K₂PbSnGeS₄ (space group Cm, no. 8)
functional: LDA
calculated minimum direct band gap: 1.025 eV